First-principles data

## rhombohedral LaAlO3 in R-3c, La vacancy next to Si incorporated on the Al sublattice, ground-state configuration in each charge state
HSEsol results
remark: rough, as the host's stress is far from linear; the supercell may bias an open shell's anisotropy; not checked against measurements
slope of the formation energy with tensile biaxial strain in the (001) plane (charge -1, Fermi level at the valence band top): 164 meV/%
slope of the formation energy with tensile strain under uniaxial stress along [100] (charge -1, Fermi level at the valence band top, minimum over orientations): -35 meV/%
slope of the formation energy with tensile strain under uniaxial stress along [100] (charge -1, Fermi level at the valence band top, maximum over orientations): 69 meV/%

## HfO2 in Pca2_1, Si incorporated on the Hf sublattice next to Sc incorporated on the Hf sublattice, ground-state configuration in each charge state
DFT-HSE06 results
remark: the supercell may bias an open shell's anisotropy; not checked against measurements
slope of the formation energy with tensile biaxial strain in the (001) plane (charge -2, Fermi level at the valence band top): -92 meV/%
slope of the formation energy with tensile strain under uniaxial stress along [100] (charge -2, Fermi level at the valence band top): 14 meV/%

## alpha-Al2O3, interstitial H atom next to Ca incorporated on the Al sublattice, ground-state configuration in each charge state
DFT-r2SCAN results
remark: the supercell may bias an open shell's anisotropy; not checked against measurements
slope of the formation energy with tensile biaxial strain in the (001) plane (charge +1, Fermi level at the valence band top): -325 meV/%
slope of the formation energy with tensile strain under uniaxial stress along [100] (charge +1, Fermi level at the valence band top, minimum over orientations): -153 meV/%
slope of the formation energy with tensile strain under uniaxial stress along [100] (charge +1, Fermi level at the valence band top, maximum over orientations): -72 meV/%

## hafnon (HfSiO4), Ti incorporated on the Hf sublattice next to F incorporated on the O sublattice, ground-state configuration in each charge state
DFT-r2SCAN results
remark: the supercell may bias an open shell's anisotropy; not checked against measurements
slope of the formation energy with tensile biaxial strain in the (001) plane (charge 0): 28 meV/%
slope of the formation energy with tensile strain under uniaxial stress along [100] (charge 0, minimum over orientations): -25 meV/%
slope of the formation energy with tensile strain under uniaxial stress along [100] (charge 0, maximum over orientations): 52 meV/%

## bixbyite In2O3 in Ia-3, Ga incorporated on the In sublattice, ground-state configuration in each charge state
HSEsol results
remark: the supercell may bias an open shell's anisotropy; not checked against measurements
slope of the formation energy with tensile biaxial strain in the (001) plane (charge +1, Fermi level at the valence band top, minimum over orientations): 30 meV/%
slope of the formation energy with tensile biaxial strain in the (001) plane (charge +1, Fermi level at the valence band top, maximum over orientations): 124 meV/%
slope of the formation energy with tensile strain under uniaxial stress along [110] (charge +1, Fermi level at the valence band top, minimum over orientations): 7 meV/%
slope of the formation energy with tensile strain under uniaxial stress along [110] (charge +1, Fermi level at the valence band top, maximum over orientations): 51 meV/%

## CaF2 in Fm-3m, Na on Ca's site next to Na on Ca's site, in its lowest form at each charge
DFT-HSE06 results
remark: the supercell may bias an open shell's anisotropy; not checked against measurements
slope of the formation energy with tensile biaxial strain in the (001) plane (charge -1, Fermi level at the valence band top, minimum over orientations): -93 meV/%
slope of the formation energy with tensile biaxial strain in the (001) plane (charge -1, Fermi level at the valence band top, maximum over orientations): -18 meV/%
slope of the formation energy with tensile strain under uniaxial stress along [110] (charge -1, Fermi level at the valence band top, minimum over orientations): -26 meV/%
slope of the formation energy with tensile strain under uniaxial stress along [110] (charge -1, Fermi level at the valence band top, maximum over orientations): -5 meV/%

## monoclinic Ga2O3, Li incorporated on the Ga sublattice next to Ca incorporated on the Ga sublattice, ground-state configuration in each charge state
DFT-r2SCAN results
remark: the supercell may bias an open shell's anisotropy; not checked against measurements
slope of the formation energy with tensile biaxial strain in the (001) plane (charge -2, Fermi level at the valence band top): -267 meV/%
slope of the formation energy with tensile strain under uniaxial stress along [100] (charge -2, Fermi level at the valence band top): -64 meV/%

## cubic Y2O3 in Ia-3, Ca on Y's site next to Si on Y's site, in its lowest form at each charge
DFT-r2SCAN results
remark: the supercell may bias an open shell's anisotropy; not checked against measurements
slope of the formation energy with tensile biaxial strain in the (001) plane (charge +1, Fermi level at the valence band top, minimum over orientations): 51 meV/%
slope of the formation energy with tensile biaxial strain in the (001) plane (charge +1, Fermi level at the valence band top, maximum over orientations): 115 meV/%
slope of the formation energy with tensile strain under uniaxial stress along [110] (charge +1, Fermi level at the valence band top, minimum over orientations): 9 meV/%
slope of the formation energy with tensile strain under uniaxial stress along [110] (charge +1, Fermi level at the valence band top, maximum over orientations): 62 meV/%